Calculated properties

α-cristobalite SiO2(101) with 4.9 Si-H per nm², MoOCl4 adsorbed, 1.63 nm² cell by rev-vdW-DF2//r2SCAN+rVV10 (remark: not checked against measurements) -> adsorption energy for molecular (undissociated) adsorption, negative if favourable -0.43 eV